DFT results

Within r2SCAN+rVV10, YCo2Si2 (space group I4/mmm, no. 139) (partner: Mg(0001)) is found to have a work of adhesion to Mg(0001) by r2SCAN+rVV10 of 1.89 J/m² and a wetting ratio with Mg(0001) by r2SCAN+rVV10 of 1.34.
Gd3MgO (space group Pm-3m, no. 221) was studied in r2SCAN+rVV10, where its work of adhesion to Mg(0001) by r2SCAN+rVV10 equals 1.63 J/m² and its wetting ratio with Mg(0001) by r2SCAN+rVV10 equals 1.15.